Simulation summary

Formula & Symmetry & Theory & Result \\
\hline
Ti$_6$PtAg & Pm$\bar{3}$, #200 & PET-OMAD-S (machine-learned potential) & G$_{VRH}$ 65.28 GPa; E$_{VRH}$ 168.7 GPa; elastic constant C$_{11}$ 226.7 GPa; elastic constant C$_{12}$ 89.24 GPa; elastic constant C$_{44}$ 63.07 GPa; ν$_H$ 0.292 \\
Ti$_3$C & Immm, #71 & PBEsol & average DOS within approximately ±0.2 eV of the Fermi level 0.949 states/eV per atom; Fermi-surface average of v$_F$ 2.259 10⁵ m/s \\